Calculated properties

PBEsol predicts that PdCo$_3$Fe$_4$ (100) in I4/mmm, No. 139 (slab thickness = 7.7 Å) has an E$_{vac}$ − E$_F$ of 4.79 eV.

rev-vdW-DF2 gives the (100) surface of YCo2Si2 in I4/mmm (11.5 Å film) an E$_{vac}$ − E$_F$ of 4.45 eV.

HSE06 gives the (100) surface of CaPtZnAl2 in I4mm (6.2 Å film) (remark: doubtful) an E$_{vac}$ − E$_F$ of 3.71 eV.

r2SCAN gives AlAuTa$_2$ (110) in P4mm, No. 99 (slab thickness = 4.0 Å) an E$_{vac}$ − E$_F$ of 4.58 eV.

r2SCAN+SOC gives the (100) surface of Hf5TiN5 in C2/m (4.7 Å film) an E$_{vac}$ − E$_F$ of 3.36 eV.

r2SCAN predicts that the (101) surface of Nb2Ir2In in P4/mbm (9.6 Å film) has an E$_{vac}$ − E$_F$ of 4.00 eV.

r2SCAN predicts that the (100) surface of Fe5Co3 in I4/mmm (4.0 Å film) has an E$_{vac}$ − E$_F$ of 4.75 eV.

PBEsol gives BiPd$_4$Pt$_4$ (110) in I4/mmm, No. 139 (slab thickness = 12.0 Å) an E$_{vac}$ − E$_F$ of 5.50 eV.

r2SCAN predicts that ZnCu$_4$La$_5$ (110) in P4/mmm, No. 123 (slab thickness = 5.1 Å) has an E$_{vac}$ − E$_F$ of 2.67 eV.

LDA predicts that Au$_2$ScMg (110) in Fm$\bar{3}$m, No. 225 (slab thickness = 14.0 Å) has an E$_{vac}$ − E$_F$ of 4.08 eV.

r2SCAN predicts that Ga$_4$PtY (110) in Cmcm, No. 63 (slab thickness = 4.1 Å) has an E$_{vac}$ − E$_F$ of 4.00 eV.

PBEsol predicts that SnAg$_2$ (100) in I4/mmm, No. 139 (slab thickness = 5.5 Å) has an E$_{vac}$ − E$_F$ of 4.03 eV.

PBEsol predicts that Ba$_4$PoI$_4$ (110) in C2/m, No. 12 (slab thickness = 9.2 Å) has an E$_{vac}$ − E$_F$ of 2.48 eV.

LDA predicts that InIr$_2$Zr (100) in I4/mmm, No. 139 (slab thickness = 4.3 Å) has an E$_{vac}$ − E$_F$ of 4.36 eV.

LDA gives a (100) film of AuIn8Bi2 (about 8 Å thick (on the ordered crystal's own axes), with Sn for the outermost In) an E$_{vac}$ − E$_F$ of 4.26 eV.

r2SCAN gives L12 Pt$_3$Mn (311) (slab thickness = 5.8 Å) an E$_{vac}$ − E$_F$ of 4.89 eV.

HISS predicts that Ti$_3$C (100) in Immm, No. 71 (slab thickness = 9.1 Å) has an E$_{vac}$ − E$_F$ of 3.01 eV.

PBEsol predicts that AlInPd$_2$ (110) in P4/mmm, No. 123 (slab thickness = 13.0 Å) has an E$_{vac}$ − E$_F$ of 4.68 eV.

HSE06 gives the (100) surface of Hf2Te in C2/m (22.6 Å film) an E$_{vac}$ − E$_F$ of 4.02 eV.

r2SCAN gives the (010) surface of TaVWSi6 in Fmm2 (4.0 Å film) an E$_{vac}$ − E$_F$ of 4.42 eV.

r2SCAN+rVV10 predicts that AgIr$_2$Mg$_6$ (10$\bar{1}$0) in P$\bar{3}$m1, No. 164 (slab thickness = 7.9 Å) has an E$_{vac}$ − E$_F$ of 3.91 eV.

N12-SX predicts that the (010) surface of Al2AsSb in Amm2 (8.1 Å film) has an E$_{vac}$ − E$_F$ of 4.45 eV.

r2SCAN+SOC gives the (100) surface of LaPt2ZnSi in P4/nmm (6.3 Å film) an E$_{vac}$ − E$_F$ of 3.77 eV.

AM05 predicts that Ni$_3$Mn (0001) in P6$_3$/mmc, No. 194 (slab thickness = 4.0 Å) has an E$_{vac}$ − E$_F$ of 4.46 eV.

HSE06 predicts that PdHf$_2$Si$_2$ (100) in C2/m, No. 12 (slab thickness = 13.4 Å) has an E$_{vac}$ − E$_F$ of 4.09 eV.

HSE06 gives a film with its surfaces parallel to the (100) planes of GaY$_2$Si$_2$ (~8 Å thick, indexed on the ordered crystal's axes, outermost Y replaced by Lu) an E$_{vac}$ − E$_F$ of 3.91 eV.

LDA gives Ti$_3$CN$_2$ (110) in Cmcm, No. 63 (slab thickness = 8.0 Å) an E$_{vac}$ − E$_F$ of 3.95 eV.

r2SCAN predicts that Al$_2$Au$_3$ (100) in Pnma, No. 62 (slab thickness = 17.9 Å) has an E$_{vac}$ − E$_F$ of 4.37 eV.

LDA gives an atomically thin sheet of H$_2$CoO$_2$ in P$\bar{3}$m1, No. 164 (3-layer stack) an E$_{vac}$ − E$_F$ of 2.01 eV.

PBEsol predicts that a film with its surfaces parallel to the (101) planes of Zn$_3$HfMg$_2$ (roughly 12 Å in thickness, a {310} face of the cubic parent, outermost magnesium substituted with calcium) has an E$_{vac}$ − E$_F$ of 3.30 eV.

LDA gives a film with its surfaces parallel to the (100) planes of AgPd$_8$ (~8 Å slab cut parallel to the {110} planes of the cubic parent structure) an E$_{vac}$ − E$_F$ of 4.95 eV.

r2SCAN predicts that the (110) surface of Ca3AgIn2 in P4/mmm (10.5 Å film) has an E$_{vac}$ − E$_F$ of 3.02 eV.